* fcc Au symmetric tilt Σ5 (310)/[001] GB with O solute, solute coverage of one atom per 0.54 nm²: r²SCAN (remark: not checked against measurements; may depend strongly on the coverage) free-surface segregation energy, ΔE_seg^FS, relative to interstitial solute in bulk Au, for the lowest-energy site on either fracture surface (negative = segregation favored) -1.47 eV